Q: What does PBE+D3 give for C_N (next to 4 Ge) in Ge₅N₈Si [R-3m] (1 in 16) (remark: doubtful: it includes the strain energy of another functional's geometry)?
A: The ΔE_sub is 3.1 eV.

Q: What does DFT-LDA give for Sb_Ti in MoS₂Se₂Ti [P-6m2] (1 in 4) (remark: doubtful: it includes the strain energy of another functional's geometry)?
A: The ΔE_sub is 4.8 eV.

Q: What does GGA-PBEsol give for Ga_Si in N₂SiZn [R3m] (under -1.6% of biaxial strain in the (0001) plane (on the ordered crystal's own axes), 1 in 7) (remark: doubtful: it includes the strain energy of another functional's geometry)?
A: The ΔE_sub is 1.1 eV.

Task: estimate the GGA-PBE result for Sb substituting for Si (6-fold site) in NbReSi [P31m] (1 in 9).
Answer: ΔE_sub 2.8 eV